Calculated properties

Crystal & Case & Functional & Remark & Areal density of contacts between nitrogen in the film and zirconium in the electrode [per nm²] & Minimum N(film)–Zr(electrode) interatomic distance d$_{min}$ [Å] & Mean interfacial bond length between film N and electrode Zr [Å] & Areal density of contacts between gallium in the film and zirconium in the electrode [per nm²] & Minimum Ga(film)–Zr(electrode) interatomic distance d$_{min}$ [Å] & Mean interfacial bond length between film Ga and electrode Zr [Å] \\
\hline
(0001)-oriented wurtzite-type Ga$_{0.67}$Sc$_{0.33}$N between Zr-terminated ZrB$_{2}$(0001) electrodes at zero bias & 8 cation planes thick, ordered alloy with zigzag chains of the rarer cation, AlB2-type ZrB2 strained to fit the film, single domain, at the interface that the polarization points toward & r2SCAN+rVV10 & not checked against measurements; an interface reacted; the film reconstructed here & 31.7 & 2.25 & 2.32 & 14.1 & 2.87 & 3.33 \\